Calculated properties

## SnNb2SiAs2 [P21/m, #11], superlattice period 2 + 2
PET-OMat-S (machine-learned potential) results
Voigt–Reuss–Hill shear modulus: 73.32 GPa
Young's modulus (Voigt–Reuss–Hill average): 184.4 GPa
polycrystalline Poisson's ratio ν (Hill average): 0.258
longitudinal wave speed cL in a polycrystal: 5.539 km/s
polycrystalline transverse sound velocity: 3.165 km/s
θD^el: 397.8 K